When a film with its surfaces parallel to the (111) planes of AuGa2 (about 7 Å thick) is calculated with PBEsol+SOC, the vacuum work function is 4.2 eV.
When the (100) surface of C54 TiSi2 [Fddd] (7.1 Å film) is calculated with WC, the vacuum work function is 3.9 eV. Experiment gives TiSi2 (Fddd) a work function of 3.95 eV.